HSE06 + SOC gives GaAs0.5Sb0.5/CdS on InP(110) (remark: this method failed a lab check: barrier for electrons) a barrier height for electrons going from GaAs0.5Sb0.5 to CdS of -0.438 eV.

HSE06 + SOC gives GaSb/AlAs0.0625Sb0.9375 on GaSb(110) a barrier height for electrons going from GaSb to AlAs0.0625Sb0.9375 of 0.413 eV, a barrier height for holes going from GaSb to AlAs0.0625Sb0.9375 of 0.475 eV, a computed band gap of GaSb of 0.593 eV and a computed band gap of AlAs0.0625Sb0.9375 of 1.481 eV.

HSE06 + SOC gives In0.5625Ga0.4375P/Al0.75Ga0.25As0.5P0.5 on GaAs(110) a barrier height for electrons going from In0.5625Ga0.4375P to Al0.75Ga0.25As0.5P0.5 of -0.004 eV, a barrier height for holes going from In0.5625Ga0.4375P to Al0.75Ga0.25As0.5P0.5 of 0.143 eV, a computed band gap of In0.5625Ga0.4375P of 1.851 eV and a computed band gap of Al0.75Ga0.25As0.5P0.5 of 1.989 eV.

a dielectric-dependent hybrid + SOC predicts that PbHf0.75Ge0.25O3/SrZrO3 on SrZrO3(001) (remark: this method failed a lab check: barrier for electrons) has a barrier height for electrons going from PbHf0.75Ge0.25O3 to SrZrO3 of 1.322 eV.

HSE06 + SOC predicts that Ge/ZnS0.3125Se0.6875 on Ge(110) (remark: this method failed a lab check: barrier for electrons) has a barrier height for electrons going from Ge to ZnS0.3125Se0.6875 of 0.018 eV.

HSE06 + SOC predicts that In0.0625Al0.9375As/In0.1875Al0.4375Ga0.375As on GaAs(001) has a barrier height for electrons going from In0.0625Al0.9375As to In0.1875Al0.4375Ga0.375As of 0.082 eV, a barrier height for holes going from In0.0625Al0.9375As to In0.1875Al0.4375Ga0.375As of -0.315 eV, a computed band gap of In0.0625Al0.9375As of 1.923 eV and a computed band gap of In0.1875Al0.4375Ga0.375As of 1.690 eV.

HSE06 + SOC gives InP/Al0.5Ga0.5As0.5625Sb0.4375 on InP(001) a barrier height for electrons going from InP to Al0.5Ga0.5As0.5625Sb0.4375 of 0.588 eV, a barrier height for holes going from InP to Al0.5Ga0.5As0.5625Sb0.4375 of -0.604 eV, a computed band gap of InP of 1.384 eV and a computed band gap of Al0.5Ga0.5As0.5625Sb0.4375 of 1.368 eV.

HSE06 + SOC gives Al0.3125Ga0.6875As/In0.125Al0.625Ga0.25P on In0.3125Ga0.6875P(001) a barrier height for electrons going from Al0.3125Ga0.6875As to In0.125Al0.625Ga0.25P of -0.395 eV, a barrier height for holes going from Al0.3125Ga0.6875As to In0.125Al0.625Ga0.25P of 0.684 eV, a computed band gap of Al0.3125Ga0.6875As of 1.784 eV and a computed band gap of In0.125Al0.625Ga0.25P of 2.073 eV.